Calculated properties

amorphous Ga-Zn oxide (Ga:Zn = 2:1), Ga atom (bonded to 4 O; 3.53 Å from the defect) at an O vacancy holding one H (charge -1; as H on metal; the missing O was bonded to 3 Ga; nearest metals Ga at 1.5 Å, Ga at 2.0 Å, Zn at 2.7 Å, Ga at 2.8 Å and Zn at 3.4 Å) | HSE06 on r2SCAN geometries (remark: such values missed their lab check; a learned potential made the glass; metals trap two of the electrons) | nuclear quadrupole coupling constant C_Q of ⁷¹Ga 23.1 MHz
HfN [Fm-3m, cubic], Cd diffusing by the vacancy mechanism, substituting for Hf, as a complex with a vacant Hf site | RPBE on r2SCAN geometries (remark: not checked against measurements; activation energies built on it missed their lab check) | Em (3D) 4.00 eV | E_saddle,max (solute hops) − E_min (solute–vacancy pair) 1.04 eV
shorted ferroelectric capacitor with P4mm PbZr0.5Ti0.5O3(001) meeting the terminal Ni plane of NiAl(001) at both interfaces, 17 cation planes thick, ending in (Zr,Ti)O2, ordered alloy, CsCl-type NiAl strained to fit the film, abrupt single-domain model, planes counted from the interface that the polarization points away from | r2SCAN+rVV10 (remark: not checked against measurements) | mean net Bader charge on the cations of cation layer 13 2.46 e | mean net Bader charge on the cations of cation layer 14 1.40 e | mean net Bader charge on the cations of cation layer 15 2.46 e | mean net Bader charge on the cations of cation layer 16 1.39 e | mean net Bader charge on the cations of cation layer 17 2.15 e
Sb2Te3 [R-3m, rhombohedral], tetradymite structure, shear strain on (0001) toward [1-100] with the other five stress components relaxed | r2SCAN+rVV10 | minimum phonon frequency over q-points commensurate with a small supercell at a shear strain of 4.4% (excluding acoustic modes at Γ, imaginary given as negative) 0.90 THz
wurtzite GaN with Mg on 8.33% of the cation sites and Sn on 8.33% of the cation sites, stress-free, one quasi-random Ga40Mg4Sn4N48 cell, uniform polarization reversal through the layered hexagonal structure | DFT-LDA (remark: not checked against measurements) | switching barrier Eb 397.4 meV per formula unit | energy difference between the reversed and initial states at fixed dopant positions 1.5 meV per formula unit | half the switched polarization along c 132.0 μC/cm²
Si–Si bond rupture in aqueous medium with F⁻ as the etching species (silicon represented by the cluster Si(SiH3)F2–SiH3), 6 additional explicit water molecules, 1 M etchant, associative mechanism | PBE0-D3(BJ)/SMD//B3LYP-D4 (remark: this method missed its lab check) | relative Gibbs energy of IM3 at 25 °C (bond broken, new group bound to the center, separated reactants = 0) 26.3 kJ mol⁻¹ | Gibbs free energy of the fourth transition state (2 H transfers) relative to the separated reactants at 25 °C 25.4 kJ mol⁻¹ | Gibbs free energy change from the separated reactants to the product complex at 25 °C -111.2 kJ mol⁻¹
InAlP2 (space group P-4m2) in which Zn replaces 6.25% of the In atoms (6.8×10²⁰ cm⁻³), ordered alloy, periodically repeated neutral dopants, lattice constants fixed at the undoped r2SCAN values, no SOC | DFT (r2SCAN) (remark: not checked against measurements) | dopant scattering strength for holes 0.19 eV from the band edge at scattering vector 0.55 Å⁻¹, as rms matrix element times cell volume 40 eV Å³
Ru at the Σ3 (111)[1-10] symmetric tilt grain boundary in fcc Ir, one solute atom per 0.77 nm² | DFT (PBEsol) (remark: only its sign in r2SCAN was checked against measurements) | ΔW_sep per solute atom (Rice-Wang), as-cleaved solute site, negative for embrittlement 0.33 eV
monoclinic HfO2, S–Lu complex (SO–LuHf), charge +3, at a 3-fold site of O, C1 symmetry, local vibrational mode: the highest of 2, mainly a stretch of O-S | HSE06 at r2SCAN's lattice (remark: its lab check passed, but had no case like this) | harm. freq. 933 cm-1
formation of TiF3* and SiF* from TiF4* and Si* on the Si/Ti-terminated Ti5Si3 (0001) facet | rev-vdW-DF2 (remark: this method missed its lab check; the program warned about an electronic state; a lower path, on which other bonds change too, may exist) | activation barrier with respect to the separately adsorbed reactants 1.35 eV
reaction CH4* → CH3* + H* on Si-terminated MnP-type RhSi(011) (axes b < a < c) precovered with 8.8 CH3 per nm², A = 1.58 nm² | harmonic transition-state theory on optB88-vdW//rev-vdW-DF2 (remark: the same calculation in rev-vdW-DF2 missed its lab check on clean surfaces' barriers; the layer rearranges into a lower form than its reference; the layer has a lower arrangement that the search missed; the barrier may be too high, as the path starts above the reactants' lowest state; counts from the reactant's rearranged layer; the top may be too high, as its layer is in a higher form than the reactant's; the search may have missed a lower arrangement of the layer; the barrier may be too low, as DFT didn't follow the whole path) | log10 of the forward rate constant in s⁻¹ at 200 °C -11.4 | log10 of the forward rate constant in s⁻¹ at 300 °C -7.8 | log10 of the forward rate constant in s⁻¹ at 400 °C -5.3
Hf0.5Zr0.5O2 (polar orthorhombic Pca2₁) doped with Ho on 6.25% of the cation sublattice and charge-balanced by vacancies on 1.56% of O sites, stress-free boundary conditions, one quasirandom Hf15Zr15Ho2O63 simulation cell, whole-cell polarization switching that swaps polar and spacer layers | HSE06 on r2SCAN+rVV10 geometries (remark: 4f levels left out) | computed Eg (at the transition state) 5.2 eV
the reaction W(CO)6(g) + 12 H2(g) → W(s) + 3 C2H4(g) + 6 H2O(g) | optB88-vdW//rev-vdW-DF2 (remark: this method missed its lab check, putting depositions too far uphill) | reaction energy without zero-point or thermal corrections -3.88 eV | free energy change of the reaction at 200 °C, 1 bar of each gas -0.12 eV | free energy change of the reaction at 300 °C, 1 bar of each gas 0.24 eV | free energy change of the reaction at 400 °C, 1 bar of each gas 0.65 eV
clean platinum (111) surface, ordered monolayer of the alcohol C18H38O (R-OH → RO* + ½ H2, R = octadecyl), Γ = 4.28 molecules nm⁻², 2/cell | BEEF-vdW on rev-vdW-DF2 geometries (remark: not checked against measurements) | monolayer formation energy per molecule from the uncoated substrate and the vapor (negative values favorable) -0.54 eV | φ (uncoated substrate) 5.92 eV
freestanding (101)-oriented ZrO2 thin film 8 cation layers thick, cut from the ferroelectric orthorhombic Pca2_1 phase, polar axis along c, 2 H2O adsorbed on each surface and 1 H⁺ transferred from the positive to the negative surface per 37 Å² cell | one-shot HSE06 on r2SCAN+rVV10 orbitals and geometries (remark: not checked against measurements; the bare film is only metastable) | change in total energy per cell when the adsorbate-free film takes up H2O (negative if stabilizing) -7.172 eV
Si vacancy with added 4 H near the interface of pseudomorphic Si0.5Ge0.5 on Si(001), in the silicon, 3.4 Å away from interface 1 | DFT (r2SCAN) (remark: one site in one model; not checked against measurements) | binding energy (positive if bound) relative to 4 separate atoms of interstitial H 6.8 Å into the Si (Fermi level at the VBM of Si0.5Ge0.5) 9.07 eV | binding energy (positive if bound) relative to 4 separate atoms of interstitial H 6.8 Å into the Si (Fermi level at mid-gap of Si0.5Ge0.5) 8.55 eV | binding energy (positive if bound) relative to 4 separate atoms of interstitial H 6.8 Å into the Si (Fermi level at the CBM of Si0.5Ge0.5) 7.30 eV
Al3Nb [I4/mmm, tetragonal], Mg in solid solution, rich limits from the elemental reference phases or the onset of spontaneous vacancy formation, neglecting secondary compound phases | DFT (r2SCAN) (remark: this method missed its lab check) | activation energy for Al-vacancy-mediated diffusion at equilibrium under Nb-rich conditions, referenced to the most stable site 3.00 eV | Q (V_Al mechanism, equilibrium, Al-rich, from the most stable site) 3.64 eV
a shorted capacitor of polar (Pca21) ZrO2 (001) between W(110) electrodes, 8 cation planes thick, bcc W strained to fit the film, abrupt single-domain model, polarization counted from cubic fluorite, with 1/2 H added for each outermost cation at its top interface, at the bottom electrode | PBEsol on r2SCAN+rVV10 geometries (remark: the same calculation in r2SCAN+rVV10 missed its lab check; includes any change in the interface's bonding) | electron barrier change ΔΦn upon polarization switching (away from the electrode minus toward it) -0.32 eV
rhombohedral InGaZnO4 (R3m) with La substituting for 11.1% of the Zn (1.4×10²¹ dopants per cm³), gallium and zinc occupying different crystal layers, neutral dopant superlattice, r2SCAN cell parameters of the undoped host, SOC excluded | DFT (r2SCAN) (remark: not checked against measurements) | number of delocalised electrons contributed per dopant 1
oxygen-doped wurtzite AlN (6.25% of the anion sites) with 2.08% compensating cation vacancies, (0001) film at +2% biaxial strain, Al47N45O3 cell, uniform polarization reversal through the layered hexagonal structure | DFT (r2SCAN) (remark: not checked against measurements) | switching barrier Eb 267.9 meV per formula unit | energy difference between the reversed and initial states at fixed dopant positions 0.0 meV per formula unit
Zn2SnO4 (P4122) with Ce on 25% of the Sn sites (3.1×10²¹ cm⁻³), periodic array of neutral dopants, at the undoped r2SCAN lattice, no spin-orbit coupling | DFT (r2SCAN) (remark: not checked against measurements) | number of free carriers per dopant atom in the host bands 0.00
4H-SiC(000-1), with one H on each top C atom, etch step (*Si)3CH + CF3(g) → (*Si)3C• + CHF3(g) (CF3• taking H), 0.98 nm² cell | RPBE//r2SCAN+rVV10 (remark: r2SCAN+rVV10 missed its lab check on barriers; on the hexagonally stacked one of this polytype's two terraces; semilocal DFT tends to lower or remove radicals' barriers) | ΔE‡ relative to the adsorbed reactants 0.17 eV | TS energy relative to isolated reactants 0.27 eV | reverse activation barrier with respect to the adsorbed final state 0.59 eV | overall Ea (max. rise from any state to a later one, incl. desorption) 0.27 eV
reaction AlCl* + H* → Al* + HCl* on Al-terminated D023-ZrAl3(110) | r2SCAN+rVV10//rev-vdW-DF2 (remark: the same calculation in rev-vdW-DF2 missed its lab check; only an estimate, as no saddle converged) | activation barrier with respect to the separately adsorbed reactants 2.12 eV
Si2Cl6(ads) → 2 SiCl3(ads) on NbSi2(10-12) (Si-terminated) with a preadsorbed I coverage of 5.2 nm⁻², A = 1.53 nm² | RPBE//rev-vdW-DF2 (remark: only an estimate, as no saddle converged; the reactant is unbound in this method, so this means little) | energy barrier for the surface reaction from the adsorbed initial state 2.40 eV
amorphous indium zinc oxide with an atomic In:Zn ratio of 5:1, O atom (bonded to 3 In; to 4 In without the defect; 2.77 Å from the defect) at an O vacancy (charge +2; the missing O was bonded to 4 In; nearest metals In at 2.4 Å, In at 2.4 Å, In at 2.6 Å, In at 2.7 Å and In at 3.6 Å) | DFT (r2SCAN) (remark: such values missed their lab check; a learned potential made the glass) | ¹⁷O quadrupole coupling constant (C_Q) -3.16 MHz | electric field gradient asymmetry parameter 0.47
F-covered Ge(111), reaction H(g) + F* → HF(g) (abstraction by a radical) at a surface Ge atom, 1.25 nm² cell | transition-state theory on rev-vdW-DF2//r2SCAN+rVV10 (remark: r2SCAN+rVV10 missed its lab check on barriers) | log10 of the gas-surface reaction rate in s⁻¹ per free site at a reactant gas pressure of 1 Torr and 300 °C 5.4 | log10 of the gas-surface reaction rate in s⁻¹ per free site at a reactant gas pressure of 1 Torr and 400 °C 5.5
bare AlN(10-10) slab, etch step (*F)(*NH)AlF2 → the surface without it + AlF3(g) (AlF3 leaving; once the site has reacted with 3 HF), in-plane cell area of 0.93 nm² | r2SCAN+rVV10 (remark: not checked against measurements) | E_des of the gaseous product 4.11 eV
zinc blende GaAs [F-43m, cubic], Li–Mg complex (Li_{i}–Mg_{Ga}), charge 0, C2v symmetry, local vibrational mode: the 2nd highest of 6 | PBEsol at r2SCAN's lattice | harmonic wavenumber for a supercell of 64 lattice sites with single-k-point sampling 366 cm-1
bare MgO(100), ordered monolayer of the alcohol C8H18O (R-OH → RO* + H*, R = octyl, H* on a surface anion), 3.79 molecules per nm², 1 per cell | rev-vdW-DF2 (remark: this kind of calculation missed its lab check; protons moved, so the layer isn't quite the equation's product) | d_SAM (top uncoated-surface atom to top adsorbate atom, excl. H) 8.6 Å
MoCl5 adsorbed on Mo(321) precovered with 5.4 Al per nm², 1.11 nm² cell | RPBE//rev-vdW-DF2 (remark: the same calculation in rev-vdW-DF2 missed its lab check on clean surfaces; it may split as it lands; an adsorbed state may be short-lived; the clean surface was searched harder than the layer) | change in adsorption energy relative to the clean surface (positive = weaker binding) 1.88 eV
gaseous VCpF⁺, triplet, cation of: (cyclopentadienyl)fluorovanadium | ωB97X-D3(BJ) | zero-point energy 2.391 eV
α-cristobalite SiO2(101) with 4.9 single silanols per nm², O atom (in C4H10AlO3; bonded to O and C; accepting an H bond from O) of the adsorbed product of the step O-AlEt2* + O3 → O-AlEt(CH2CH2-OOOH)* (earlier: AlEt3 monomer binds at O-H and loses Et as C2H6), coverage 0.61 per nm² | r2SCAN ΔSCF on r2SCAN+rVV10 geometries (remark: not checked against measurements; the product may have lower forms) | initial-state component of the O 1s binding-energy shift with respect to O bonded to one other O in the free O3 molecule -1.15 eV